Cs2TlBiBr6 [Fm-3m], -2.25% biaxial strain in the (001) plane, other dimensions held by GGA-PBE => energy relative to the unstrained cell 5.876 meV/atom, mean in-plane stress, positive in tension -0.982 GPa
rhombohedral elemental bismuth [R3̄m], +0.75% (0001) biaxial strain by GGA-PBEsol (remark: doubtful: the k-mesh, or the interpolation on it, may be too coarse) => density of states within about 0.2 eV of the Fermi level 0.045 states/eV per atom
ordered Mg₀.₅Zn₀.₅Se [P3m1], +1.6% (0001) biaxial strain by GGA-PBE => volume 25.7 Å³ per atom
Fe₂Co [I4/mmm] by GGA-PBEsol (remark: not the ground state) => energy of formation 0.09 eV per atom